Simulation summary

compound  case  theory  remark  E(parent bulk) − E(monoclinic P21/c bulk) [meV per cation]
freestanding ZrO$_2$ membrane with (010) faces and 6 cation layers, derived from the centrosymmetric Pbcn polymorph  top and bottom surfaces each with 2 H$_2$O added per 26 Å², Miller indices of the 5.0 × 5.6 × 5.2 Å cell  one-shot HSE06 on r²SCAN+rVV10 orbitals and geometries  not checked against measurements  108.6